Simulation summary

According to PBEsol, a sheet of SrCdAsI [R-3m] (1 layer) has an electron affinity χ of 4.8 eV.